Within RPBE, Si at the Σ5 symmetric tilt GB in bcc Mo with boundary plane (310) and tilt axis [001] (1.27 at/nm² of solute) (remark: the same calculation in r2SCAN missed its lab check) is found to have a segregation energy at the most favorable segregation site, referenced to the lowest-energy bulk Mo site (negative means segregation is favorable) of -0.53 eV.